DFT results

DFT (PBEsol) run on Sn5S6 (010) surface [No. 12], 11.2 Å thick finished: ionization energy = 4.87 eV
HISS run on CeH2P2O6 [No. 164], free-standing 2D crystal, 1 ML finished: ionization energy = 8.51 eV